Simulation summary

Compound  Space group  Case  Method  Remark  Result
NiAl(110) slab with Al/Ni termination and a CO adsorbate layer  -  0.94 nm² cell  r2SCAN+rVV10//rev-vdW-DF2  not checked against measurements; a forced packing, past saturation  coverage-averaged adsorption energy at 14.9/nm², per adsorbate, negative when stable -0.74 eV; coverage-averaged adsorption energy at 17.0/nm², per adsorbate, negative when stable -0.47 eV
HfN  Fm-3m  nickel diffusion by exchange with a vacancy, on N's site, paired with a vacancy of N  PBEsol on r2SCAN geometries  not checked against measurements; activation energies built on it missed their lab check  migration barrier in all three dimensions 3.07 eV; E_saddle,max (solute hops) − E_min (solute–vacancy pair) 3.07 eV
alpha-Al2O3  R-3c  iron interstitial defect, charge +1, spin 3/2, about Ci symmetry, nucleus: Al with 6 O at 1.83 to 2.03 Å, 2.82 Å from the atom with the most spin, mean of 2 alike  PBEsol on HSE06 geometries  the isotropic part lacks core polarization  a_iso(²⁷Al) 0.83 MHz; b(²⁷Al) = (A∥ − A_iso)/2 0.81 MHz
gaseous ZrCl2Br2  -  name: dibromodichlorozirconium  binary-encounter-Bethe (BEB) theory on Hartree-Fock orbitals with an ωB97M-V threshold  not checked against measurements; Hartree-Fock's electronic state may differ from DFT's  Maxwell-averaged electron ionisation rate coefficient ⟨σv⟩ at Te = 2 eV 2.7e-16 m³/s; Maxwell-averaged electron ionisation rate coefficient ⟨σv⟩ at Te = 3 eV 2.8e-15 m³/s; Maxwell-averaged electron ionisation rate coefficient ⟨σv⟩ at Te = 5 eV 2.2e-14 m³/s; Maxwell-averaged electron ionisation rate coefficient ⟨σv⟩ at Te = 10 eV 1.2e-13 m³/s
14.3 O atoms per nm² between two CsCl-type RhAl(110) crystals  -  listed from the bottom up, close-packed rows parallel  LAK + Landauer transport  the same calculation in r2SCAN missed its lab check on sharp joins of pure metals; an idealized interface  specific resistance 8.47 fΩ m²; 1 − T̄ (T̄ = mean electron transmission probability) 77.3 %; Landauer conductance per unit cross-sectional area 0.09133 ×10¹⁵ S/m²
Si  Fd-3m  (110) cleavage through a layer of substitutional Ge on Si sites, 1.19 Ge per nm² or 1 per 4 primitive cells of the plane, neutral cell, cut between atomic planes 1.92 Å apart  r2SCAN  on a k-mesh that may miss the band edges  theoretical Eg with the two halves rigidly pulled apart by 0.25 Å 0.74 eV; theoretical Eg with the two halves rigidly pulled apart by 0.45 Å 0.68 eV; theoretical Eg with the two halves rigidly pulled apart by 0.65 Å 0.54 eV; theoretical Eg with the two halves rigidly pulled apart by 0.72 Å 0.48 eV; theoretical Eg with the two halves rigidly pulled apart by 0.9 Å 0.31 eV; theoretical Eg with the two halves rigidly pulled apart by 1.4 Å 0.00 eV
(101)-oriented α-cristobalite SiO2 with a single-silanol surface concentration of 4.9 × 10¹⁴ cm⁻²  -  O atom (in C6H20Hf2N3O3; bonded to H and 2 Hf) of the adsorbed product of the step Hf-O-H* + Hf(NMe2)4 → Hf-O-Hf(NMe2)3* + HNMe2 (earlier: HfCl4 binds at O-H and loses Cl as HCl, then H2O replaces the grafted group's Cl with OH, releasing HCl (three times)), coverage 0.61 per nm²  HSE06 ΔSCF on r2SCAN+rVV10 geometries  not checked against measurements; the product may have lower forms  XPS chemical shift of O 1s vs. O bonded to 2 H in H2O(g) -2.14 eV
gaseous InCl2(OMe)  -  name: dichloro(methoxo)indium  r2SCAN-D4//ωB97X-D3(BJ)  not checked against measurements  vertical ionization energy 10.03 eV; ionization energy (adiabatic) 9.35 eV; vertical first electron affinity 0.90 eV; adiabatic electron affinity Eea 2.22 eV; vertical electron detachment energy of the anion 3.31 eV
Mo2CoB2  Immm  (101) top surface, current in that plane and perpendicular to [11-1], single crystal with fully diffuse surfaces  r2SCAN + a Boltzmann size-effect model  not checked against measurements; its bulk resistivity comes from a calculation that missed its lab check  295 K resistivity of a square nanowire, 5 nm × 5 nm cross-section 37.2 uOhm cm; 295 K resistivity of a square nanowire, 10 nm × 10 nm cross-section 27.3 uOhm cm; 295 K resistivity of a square nanowire, 20 nm × 20 nm cross-section 22.6 uOhm cm
Mo(NH2)(CO)3* → Mo(NH2)(CO)2* + CO* on the Mo/N-terminated β-Mo2N(001) surface  -  -  r2SCAN+rVV10//rev-vdW-DF2  this method puts whole depositions too far uphill; the surface itself rearranges  ΔE_rxn (species adsorbed separately) -0.81 eV
a single Cu adatom on Cu(111) with Co in a quarter of its top layer  -  -  PBEsol  the same calculation in r2SCAN+rVV10 missed its lab check on metal adatoms; the program warned about an electronic state; the added element's arrangement is assumed  adatom binding energy relative to the free atom (negative = bound) -3.237 eV
CoF2 adsorbed on the (111) facet of CoSi2 with Si as the terminating layer  -  -  optB88-vdW//rev-vdW-DF2  the same calculation in rev-vdW-DF2 missed its lab check on binding energies; some starts fell apart, so it may be short-lived  harmonic ΔG_ads at 200 °C, 10 Pa -1.71 eV; harmonic ΔG_ads at 300 °C, 10 Pa -1.45 eV; harmonic ΔG_ads at 400 °C, 10 Pa -1.20 eV